First-principles data

e + InCl3(pyridine) → InCl3⁻ + pyridine (dissociative attachment, gas phase), py: pyridine; ωB97M-V//ωB97X-D3(BJ) (remark: not checked against measurements); thermochemical threshold energy at 0 K: -1.01 eV
hydroxylated HfO2 (monoclinic) (-111), 2.3 terminal + 2.3 bridging OH/nm^2, reaction O-H* + HfCp(NMe2)3 → O-Hf(NMe2)3* + CpH (first ligand exchange), 1.31 nm² supercell; RPBE//r2SCAN+rVV10 (remark: not checked against measurements); adsorption energy before reaction (negative if bound): 1.67 eV; reaction energy (from the separated reactants to the separated products): -0.44 eV; reaction energy (from the separated reactants to the adsorbed products, before desorption): -0.14 eV; desorption energy of the gaseous product: -0.31 eV
dissociation of MoHCl2 into MoHCl and Cl in the gas phase; ωB97M-V//ωB97X-D3(BJ) (remark: not checked against measurements); bond dissociation energy at 0 K: 3.94 eV
Cl⁻ + Mo(CO)5⁺ ion-pair channel of gas-phase MoCl(CO)5 under electron impact; B2GP-PLYP-D3(BJ)//ωB97X-D3(BJ) (remark: not checked against measurements); thermochemical threshold energy at 0 K: 7.37 eV